MACE-MPA-0 (machine-learned potential) predicts that trigonal V$_{2}$AgTe$_{4}$ [P3m1] (remark: doubtful: it includes the strain energy of another functional's geometry) has an E$_{form}$ of -0.20 eV atom⁻¹.
r²SCAN predicts that antiperovskite Y$_{3}$SnC has an E$_{form}$ of -0.83 eV atom⁻¹.
r²SCAN gives tetragonal BaCaBiF [P4/nmm] an E$_{form}$ of -2.23 eV atom⁻¹.
r²SCAN predicts that BaF$_{6}$Nb [Fm$\bar{3}$m] has an E$_{form}$ of -3.57 eV atom⁻¹.
HSE06 gives Zr4PtGa [I422] (remark: doubtful: it includes the strain energy of another functional's geometry) an E$_{form}$ of -0.66 eV atom⁻¹.
optB88-vdW predicts that orthorhombic Ir$_{3}$Rh$_{3}$Al$_{2}$ [Pmmm] (remark: doubtful: it includes the strain energy of another functional's geometry) has an E$_{form}$ of -0.41 eV atom⁻¹.
LDA gives trigonal CdAg$_{2}$C$_{2}$O$_{6}$ [P$\bar{3}$] (remark: doubtful: it includes the strain energy of another functional's geometry) an E$_{form}$ of -1.12 eV atom⁻¹.
r²SCAN predicts that ZnCdO4 [P21/c] has an E$_{form}$ of -0.79 eV atom⁻¹.
r²SCAN gives orthorhombic Li$_{2}$MgCl$_{2}$Br$_{2}$ [Cmmm] an E$_{form}$ of -1.97 eV atom⁻¹.
optB88-vdW gives monoclinic Ag$_{3}$ZrSe$_{4}$ [Pc] (remark: doubtful: it includes the strain energy of another functional's geometry) an E$_{form}$ of -0.36 eV atom⁻¹.
LDA predicts that trigonal BeMg$_{2}$Se$_{2}$Te [P3m1] (remark: doubtful: it includes the strain energy of another functional's geometry) has an E$_{form}$ of -0.93 eV atom⁻¹.
PET-OMat-S (machine-learned potential) predicts that rhombohedral Al$_{2}$Pt$_{3}$Cu$_{2}$ [R3m] has an E$_{form}$ of -0.38 eV atom⁻¹.
LDA gives tetragonal KAgC$_{2}$ [P4$_{2}$/mmc] an E$_{form}$ of 0.52 eV atom⁻¹.
PET-OMAD-S (machine-learned potential) gives orthorhombic Cd$_{2}$Hg$_{2}$SeTe$_{3}$ [Fmm2] an E$_{form}$ of -0.28 eV atom⁻¹.
MACE-MPA-0 (machine-learned potential) predicts that tetragonal LiZn$_{2}$GaO$_{4}$ [I$\bar{4}$2m] has an E$_{form}$ of -1.86 eV atom⁻¹.
rMS-RPBEl gives monoclinic Hf$_{4}$SnSSe$_{9}$ [Cm] (remark: doubtful: it includes the strain energy of another functional's geometry) an E$_{form}$ of -1.07 eV atom⁻¹.